DFT results

- Ga6Sr4O12Te (I-43m), on the lattice of Sr4Al6O12Te: r2SCAN meta-GGA theoretical smallest direct gap 2.805 eV
- RhPSe (P213): DFT (PBEsol) theoretical smallest direct gap 1.457 eV